First-principles data

Cr3Si-type PtNb₃ (external pressure of 6 GPa) was studied in PET-OMat-S (machine-learned potential), where its lowest q = 0 optical phonon frequency ν_opt (minus sign if imaginary) equals 108.9 cm⁻¹.
A 2D slab of titanium trichloride was studied in r2SCAN, where its CBM depth below vacuum equals 5.14 eV.
Within PBEsol, TaInCa₂O₆ (space group I4/m, tetragonal) (at the lattice parameters of Sr₂InTaO₆) (remark: doubtful) is found to have a hole effective mass mh* harmonically averaged over directions of 5.922 m0.
Within SCAN, cubic aluminium fluoride is found to have a theoretical lowest direct band-gap energy E_dir of 9.461 eV. When AlF3 (R-3c) is measured, the band gap is 11.0 eV (approximate value).
Within CHGNet 0.3.0 (machine-learned potential), KMgCO3F (space group P-6m2) is found to have an atomic volume of 12.8 Å³ per atom.
HfZrWMo3 (space group R3m) (+3% biaxial strain in the (0001) plane) was studied in PW91, where its theoretical energy band gap equals 0.00 eV.
Mo₂W₂Se₃Te₅ (space group P3m1, trigonal) (uniaxial strain ∥ [0001]: -2%) was studied in rev-vdW-DF2, where its me* equals 0.46 m0.
Within SevenNet-l3i5 (machine-learned potential), TaNbMo2P4 (space group P3m1) (remark: without LO-TO splitting) is found to have a highest optical phonon frequency at Γ of 390 cm⁻¹.